At the r2SCAN+rVV10 level, cesium europium tribromide in Pnma (remark: the magnetic order is undecided) shows a largest local moment of 6.89 μB, a saturation magnetization of 0.42 T and an energy of the lowest non-ferromagnetic order relative to the ferromagnetic state of 1 meV per magnetic atom.

At the r2SCAN meta-GGA level, Cu3O4 in Pnnm shows a V/N of 11 Å3/atom.

According to r2SCAN+rVV10, Rb$_6$SnI$_{10}$ in P$\bar{3}$1c has an E$_f$ of -1.3 eV/atom.

According to r2SCAN meta-GGA, Ba$_4$Co$_2$Fe$_2$O$_{11}$ in R$\bar{3}$m has a D$_{calc}$ of 5.86 g cm⁻³, a ΔE vs. competing phases of 10 meV atom⁻¹ and an E$_{coh}$ of 5.23 eV/atom.

According to r2SCAN meta-GGA, KEu$_2$Ta$_3$O$_{10}$ in P4/mmm (remark: the magnetic order is undecided) has a net magnetic moment μ of 0.9 μ_B/atom.

At the r2SCAN+U level, NaNiRuO4 in P-1 shows a V/N of 12 Å3/atom.

At the r2SCAN+U level, MgFeF$_6$ in P4$_2$nm shows a largest local moment of 3.35 μB, a saturation magnetization of 0.00 T and an energy of the lowest non-ferromagnetic order relative to the ferromagnetic state of -1 meV per magnetic atom.

According to r2SCAN meta-GGA, cubic Laves phase HfFe$_2$ has a V/N of 14 Å3/atom.

According to G0W0 from r2SCAN, YAgO$_2$ in R$\bar{3}$m has a lowest direct r2SCAN+G0W0 bandgap of 4.64 eV and a difference between the direct and fundamental band gaps (G0W0 from r2SCAN) of 0.35 eV.

At the r2SCAN+rVV10 level, ThCl$_2$F$_2$ in C2/m shows a modulus of elasticity in shear of 25 GPa and an elastic modulus of 64 GPa.

According to r2SCANh, MgZnOS in P6$_3$mc has a V/N of 15 Å3/atom.

At the r2SCAN+rVV10 level, Na4CrSe2Br3 in R-3m (remark: the magnetic order is undecided) shows a net magnetic moment μ of 0.3 μ_B/atom.

At the r2SCAN meta-GGA level, Fe6Ga2C in Fm-3m shows an E$_f$ of 0.0 eV/atom.

According to HSE06 hybrid DFT, Sr3Ga2N4 in Pnna has a V/N of 16 Å3/atom.

At the HSE06 hybrid DFT level, Rb2Mg2O3 in I213 shows a net magnetic moment μ of 0.0 μ_B/atom.

According to r2SCAN+D4, NbIBr3 in P-1 has a V/N of 32 Å3/atom.